Calculated properties

Calculations on the reaction BCl2* + H* → BCl* + HCl(g) (elimination from an adsorbed fragment; the group's Cl leaves with the other site's H, and its B atom bonds to that site) at neighbouring atoms of two dimers in one row (Ge-BCl2 and Ge-H) on hydrogen-passivated (2×1) reconstruction of the germanium (001) surface, outside the reaction site (2.56 nm² supercell) with transition-state theory on HSE06-D3(BJ)//r2SCAN+rVV10 (remark: not checked against measurements; a higher saddle may lie on the way) yield a lg(k/s⁻¹) at 300 °C of -10.0, a lg(k/s⁻¹) at 400 °C of -6.5 and a lg(k/s⁻¹) at 500 °C of -3.9.

With transition-state theory on RPBE//r2SCAN+rVV10, we obtain for the reaction AlMe2* → AlMe* + Me* (further dissociation; following AlMe3 → AlMe2* + Me*; the grafted Al is bonded to three N and one Si of the surface) on bare β-Si3N4(0001) (1.50 nm² cell) (remark: not checked against measurements; a ligand had already left the adsorbed group, unlike in the equation; a lower path may exist; the starting fragment isn't quite the equation's) a log₁₀[k(100 °C)/s⁻¹] for the barrier-crossing step of -4.1, a log₁₀[k(200 °C)/s⁻¹] for the barrier-crossing step of -0.6, a log₁₀[k(300 °C)/s⁻¹] for the barrier-crossing step of 1.6 and a log₁₀[k(400 °C)/s⁻¹] for the barrier-crossing step of 3.2.

With transition-state theory on HSE06-D3(BJ)//r2SCAN+rVV10, we obtain for the reaction (O)2Sn(NMe2)2* + H2O → (O)2Sn(NMe2)(OH)* + HNMe2 (co-reactant's ligand exchange; following O-H* + Sn(NMe2)4 → O-Sn(NMe2)3* + HNMe2 and then O-H* + O-Sn(NMe2)3* → (O)2Sn(NMe2)2* + HNMe2; the grafted Sn is bonded to two O of the surface) on OH-functionalized amorphous SiO2 (4.1 groups/nm²) (cell area 1.45 nm²) (remark: r2SCAN+rVV10 missed its lab check on barriers; one patch of a glass that a learned potential made; the products lie above the transition state) a log10(k/s⁻¹) from the adsorbed state at 300 °C of 8.8 and a log10(k/s⁻¹) from the adsorbed state at 400 °C of 9.3.

With transition-state theory on RPBE//r2SCAN+rVV10, we obtain for the reaction C3H7* → H* + C3H6(g) (β-hydride elimination; the group's β H atom goes to a surface Ge atom that is two bonds from its site) at the two atoms of one dimer (Ge-C3H7 and Ge-H) on otherwise clean Si(001)-(2×1) surface whose top layer is Ge (cell area 2.36 nm²) (remark: not checked against measurements; a spin crossing wasn't calculated; a state with two lone dangling bonds may have a lower, spin-polarized form) a log₁₀[k(400 °C)/s⁻¹] for the barrier-crossing step of 2.2, a log₁₀[k(600 °C)/s⁻¹] for the barrier-crossing step of 4.6, a log₁₀[k(800 °C)/s⁻¹] for the barrier-crossing step of 6.2 and a log₁₀[k(1000 °C)/s⁻¹] for the barrier-crossing step of 7.3.

With transition-state theory on rev-vdW-DF2//r2SCAN+rVV10, we obtain for the reaction O-H* + O-Al(NMe2)2* → (O)2Al(NMe2)* + HNMe2 (later ligand exchange; following O-H* + Al(NMe2)3 → O-Al(NMe2)2* + HNMe2; the grafted Al is bonded to one O and one OH of the surface) on hydroxylated α-Al2O3(0001) (15.3 bridging OH nm⁻²) (cell area 1.37 nm²) (remark: r2SCAN+rVV10 missed its lab check on barriers; the products lie above the transition state) a log10 of the rate constant of crossing the barrier in s⁻¹ from the start of the path at 100 °C of 9.2, a log10 of the rate constant of crossing the barrier in s⁻¹ from the start of the path at 200 °C of 9.9, a log10 of the rate constant of crossing the barrier in s⁻¹ from the start of the path at 300 °C of 10.3 and a log10 of the rate constant of crossing the barrier in s⁻¹ from the start of the path at 400 °C of 10.6.

With transition-state theory on rev-vdW-DF2//r2SCAN+rVV10, we obtain for the etch step (*NH)(*O)SiF2 + H2O(g) → (*NH)SiF2(OH) + *OH (H2O breaking the Si-O back bond; once the site has reacted with 1 HF) on a-Si2N2O (1.7 NH2 nm⁻², 3.4 OH nm⁻², 3.4 NH nm⁻²) (reactive Si, pre-reaction bond lengths F 1.58, F 1.60, O 1.62, N 1.68 Å, 1.62 Å bond broken, 1.18 nm² supercell) (remark: r2SCAN+rVV10 missed its lab check on barriers; a higher saddle may lie on the way; its edge-sharing tetrahedra may be unusually reactive; one patch of a glass that a learned potential made; one site of one small amorphous model; the surface is metastable, as it has a lower form) a log10(k/s⁻¹) for barrier crossing from the adsorbed state at 25 °C of -14.7, a log10(k/s⁻¹) for barrier crossing from the adsorbed state at 250 °C of -3.2 and a log10(k/s⁻¹) for barrier crossing from the adsorbed state at 600 °C of 2.8.

With transition-state theory on rev-vdW-DF2//r2SCAN+rVV10, we obtain for the reaction O-H* + O-Ti(OiPr)3* → (O)2Ti(OiPr)2* + iPrOH (later ligand exchange; following O-H* + Ti(OiPr)4 → O-Ti(OiPr)3* + iPrOH; the grafted Ti is bonded to two O of the surface) on hydroxylated monoclinic HfO2(-111), with 2.3 terminal OH and 2.3 bridging OH per nm² (1.31 nm² cell) (remark: r2SCAN+rVV10 missed its lab check on barriers; a higher saddle may lie on the way; a lower path may exist; the products lie above the transition state) a lg(k/s⁻¹) at 100 °C of -5.9, a lg(k/s⁻¹) at 200 °C of -2.0, a lg(k/s⁻¹) at 300 °C of 0.5 and a lg(k/s⁻¹) at 400 °C of 2.3.